First-principles data

[HSE06, on the structure from r2SCAN] CdTeO3 (cadmium tellurite) (Pnma): electronic permittivity in HSE06 = 4.27
[DFT (r2SCAN)] SnSr2GeO6 (I4/m): density-of-states mass of the electrons = 0.29 mₑ, electron mass in the lightest direction = 0.27 mₑ, electron mass in the heaviest direction = 0.31 mₑ, electrons' distance to the next band at their edge = 4.13 eV, density-of-states mass of the holes = 6.46 mₑ, hole mass in the lightest direction = 1.00 mₑ
[DFT (PBEsol)] RhLi2F (R-3m): phonon-limited resistivity at 300 K along the best direction = 9.47 μΩ cm, ratio of the highest to the lowest resistivity by direction = 1723.31, phonon-limited resistivity at 77 K by Ziman's formula = 2.13 μΩ cm, rise of the phonon-limited resistivity with temperature at 300 K = 0.36 % per K, Drude lifetime of the electrons at 300 K = 11.0 fs, plasma energy in PBEsol = 5.61 eV
[r2SCAN+rVV10] Zr2MgN2I4 (C2/m): net moment = 0.00 μB per atom